DFT results

Within r2SCAN+rVV10, the etch step (*Ge)SiF3 → *GeF + SiF2(g) (SiF2 leaving; once the site has reacted with 2 F2) on Si₀.₅Ge₀.₅(100) (2×1) reconstruction with one F on each atom of the dimers (initial Si site coordination: 3 F at 1.56/1.59/1.59 Å + 1 Ge at 2.36 Å, A_cell = 1.22 nm²) (remark: one random arrangement of the alloy; other bonds change too; the saddle covers only part of the step; the saddle may be that of another motion) is found to have a ZPE(TS) − ZPE(IS) of -0.07 eV. Within DD-r2SCAN, arsenic at a substitutional site adjacent to a nitrogen interstitial (As_Si–Nᵢ) in c-elemental silicon (most stable configuration of each charge state) (remark: the pair may not be bound) is found to have a ΔV_rel (q = +2, E_F = E_V) of 8.2 Å3, a relaxation volume ΔV_rel of the +2 charge state, Fermi energy at the conduction band edge of 2.8 Å3, a biaxial strain coefficient of the defect formation energy ((001) plane, tensile positive), lowest value over all orientations, charge state +2, Fermi energy at the valence-band edge of -156 meV/%, a largest (most positive) strain derivative of the formation energy among defect orientations, (001) biaxial tension, charge state +2, Fermi level at the valence band maximum of 113 meV/%, a rate of change of the formation energy with uniaxial-stress tensile strain along [110], q = +2, Fermi energy at the valence band edge, lowest value over orientations of -84 meV/% and an upper limit over orientations of the formation energy vs. tensile strain slope, uniaxial stress along [110], charge +2, Fermi energy at the valence band edge of 131 meV/%. Within hybrid DFT (HSE06), an O atom (bonded to 1 Si at 1.69 Å, 1 Zr at 2.09 Å and 1 Hf at 2.10 Å; 0.1 Å into the orthorhombic Hf0.5Zr0.5O2 from the interface) in a stack of orthorhombic Hf0.5Zr0.5O2(100) on amorphous SiO2 (remark: one small model of the interface; the alloy is an ordered stand-in) is found to have a net charge on O from ground-state IAO population analysis of -0.82 e. Within PBEsol on rescaled r2SCAN geometries, a freestanding NW (wire axis ∥ [21̄1̄0], D = 0.43 nm) of tantalum(III) nitride (P6̄m2) (4 atoms per unit cell, composition Ta₂N₂) is found to have a density of states at the Fermi level of 0.628 states/(eV atom). Within r2SCAN+rVV10, Na adatom on a free-standing 1T-SnS₂ monolayer with a nearest-neighbour S divacancy across the layer, one vacancy in the top and one in the bottom face (at its landing site) (remark: this method missed its lab check) is found to have a d_⊥ from the sheet mid-plane of 3.02 Å. Within r2SCAN+rVV10//rev-vdW-DF2, *CoH(PF₃)₄ → *CoH(PF₃)₃ + *PF₃ on the Si-terminated (111) facet of CoSi₂ (remark: this method puts whole depositions too far uphill) is found to have a reaction energy relative to isolated adsorbed species, without coadsorbate interactions of -1.72 eV. Within detailed balance with unit sticking on r2SCAN+rVV10//rev-vdW-DF2, AlCp adsorbed on Al/Co-terminated CoAl(110) (remark: the same calculation in rev-vdW-DF2 missed its lab check on binding energies; the slab's lower magnetic state isn't used) is found to have a log10 of the desorption rate constant in s⁻¹ at 200 °C of -20.1, a log10 of the desorption rate constant in s⁻¹ at 300 °C of -13.8 and a log10 of the desorption rate constant in s⁻¹ at 400 °C of -9.4. An aluminum antisite on the ruthenium site (Al_Ru) in Al₃Ru₂ (I4/mmm) was studied in RPBE + dilute-defect thermodynamics with r2SCAN vibrations (remark: not checked against measurements; uses lower magnetic states in which it wasn't relaxed), where its log₁₀ of the thermal-equilibrium defect concentration per lattice site at 400 °C at exact stoichiometry equals -13.7, its log10 of the equilibrium defect concentration per lattice site at 400 °C with 0.2 at.% excess Al equals -2.7 and its log10 of the equilibrium defect concentration per lattice site at 400 °C with 0.2 at.% excess Ru equals -24.5. the reaction AlH3Cl* → AlH3* + Cl* on Al/Sc-terminated Al3Sc(111) was studied in RPBE//rev-vdW-DF2, where its energy barrier for the surface reaction from the adsorbed initial state equals 0.34 eV. H_i defect in amorphous In-Ga-Zn oxide, cation ratio In:Ga:Zn = 1:1:4 (averaged across 4 hydroxyl sites whose O is coordinated to 1 Ga and 2 Zn) was studied in hybrid DFT (HSE06) (remark: a learned potential made the glass; not checked against measurements), where its minimum single-hop proton migration barrier to another O, q = +1 equals 0.72 eV. Within rev-vdW-DF2, atomic H on the Si-terminated MnP-type RhSi(011) surface (axes b < a < c, 1.3 H atoms/nm², most stable site) is found to have a ν_min(H) (lowest of 3 modes, fixed host) of 466 cm⁻¹, a middle of the three vibrational frequencies of H (host atoms fixed) of 875 cm⁻¹ and a highest of the three H normal-mode frequencies in a rigid host of 1318 cm⁻¹. Within DFT-PBEsol, the band of the antisymmetric Mo-F stretch of F bonded to Mo (mixed with the torsion of NH2 bonded to Si; the lower in wavenumber of 2 such; one mode per cell) at the reacting site after the step N-MoF5* + NH3 → N-MoF4(NH2)* + HF (earlier: MoF6 binds at N-H and loses F as HF; one surface proton had also moved) on (0001)-oriented β-Si₃N₄ with 6.0 NH₂ and 6.0 NH surface species per nm² (1.5 nm² surface cell) (remark: the product may have lower forms) is found to have an average interatomic distance in the bonds that stretch of 1.968 Å. An In atom (bonded to 5 O at 2.06 to 2.17 Å) in amorphous InGaZnO₄ (non-defective cell, melt-quench realization 4) was studied in DFT (r2SCAN) (remark: such values missed their lab check, which had only other elements; a learned potential made the glass), where its ¹¹⁵In quadrupolar coupling constant C_Q equals -126 MHz and its EFG asymmetry parameter η equals 0.35. A cobalt interstitial (Coᵢ) in polar orthorhombic zirconium(IV) oxide was studied in DFT (r2SCAN) (remark: a lower state may be missing), where its local magnetic moment on the Co atom in charge state +1, within its PAW sphere equals 1.81 μB and its local magnetic moment on the Co atom in charge state 0, within its PAW sphere equals 1.30 μB. LuZnSn2 (P4/nmm) (r2SCAN structure) was studied in r2SCAN + Boltzmann transport with a constant mean free path (remark: this method missed its lab check), where its apparent Hall density at T = 295 K based on the magnitude of the average R_H equals 2.29 ×10²² cm⁻³ and its ratio of Hall mobility to mean free path (in nm) at 295 K equals 1.92 cm² V⁻¹ s⁻¹. Li on Al's site in Al (Fm-3m) was studied in RPBE + defect scattering theory, where its residual resistivity increase per at.% of defects, dilute limit equals 0.820 μΩ cm per at.%.